At the GW (G0W0 from r2SCAN) level, orthorhombic Y2TiO5 [Pnma] (start: r²SCAN) shows a calculated E_gap of 5.79 eV.
According to HSE06, RbCaSb [P4/nmm] has a calculated E_gap of 2.15 eV.
According to HSE06, lithium indium diphosphate [#4] has a calculated E_gap of 6.21 eV.
According to DD-r2SCANH with spin-orbit coupling, PaPS [P21/c] has a calculated E_gap of 0.91 eV.
At the r2SCAN+rVV10 level, BaCuGa3 [#107] shows a calculated E_gap of 0.00 eV.
According to HSE06, Li2CuTaO4 [#12] has a calculated E_gap of 2.96 eV.
At the HSE06 level, KNa2Nb3O9 [P3c1] shows a calculated E_gap of 3.93 eV.
According to HSE06, TaNbB2O8 [#119] has a calculated E_gap of 4.56 eV.
At the HSE06 level, PdBrF [#4] shows a calculated E_gap of 2.03 eV.
According to HSE06, Pt4Sn3As2Se3 [#146] has a calculated E_gap of 0.50 eV.
According to r2SCAN, CdZnS2 [#122] has a calculated E_gap of 1.98 eV.
According to r2SCAN, Zr2O [#164] has a calculated E_gap of 0.00 eV.